Computed values

At the HSE06 hybrid DFT level, CaCl₂ in Pbcn shows a calculated minimum direct band gap of 7.11 eV. Experiment gives CaCl2 (Pnnm) a band gap of 10.5 eV (single crystal, XPS and quantum yield).

According to HSE06 hybrid DFT, ZrNF in P2₁/c has a calculated minimum direct band gap of 3.75 eV.

At the r2SCAN meta-GGA level, the (001) surface of Co2Sn in Cmcm shows a work function Φ of 4.36 eV.

According to r2SCAN meta-GGA, NaBaAlH₆ in F4̄3m has a mass of H₂ liberated in step 1 per unit mass of starting material of 0.26 %.